- N(CH3)2-precovered Mo(321) (3.6 N(CH3)2 per nm²) with adsorbed NH2, surface cell area 1.11 nm²: rev-vdW-DF2 minimum bond length from adsorbed-species nitrogen to surface molybdenum 2.11 Å, intra-adsorbate N–H bond length 1.03 Å